* monoclinic In₃Al₃PAs₅ (space group Cm, No. 8), ε_[001] = -1.5%, uniaxial: HSE06@PBE calculated band gap 1.48 eV
* trigonal HgAs₂O₆ (space group P3̄1m, No. 162): HSE06@PBE calculated band gap 2.40 eV